First-principles data

Task: estimate the PET-OMAD-S (machine-learned potential) result for tetragonal Pb₄Sn₄S₄TeSe₃ in I4/mmm (remark: doubtful: the cell and its end members may not have kept one structure).
Answer: ΔE_mix vs. P4/mmm PbSnSSe and P4/mmm PbSnSTe 0.801 meV atom⁻¹